Calculated properties

| Compound | Space group | Functional | Remark | ΔH_f [eV atom⁻¹] |
|---|---|---|---|---|
| Nb6PdGa | Pm-3 | MS-B86bl | - | -0.21 |
| Mo4ReS9Te | Cm, monoclinic | r²SCAN+D3(BJ) | doubtful: it includes the strain energy of another functional's geometry | -0.82 |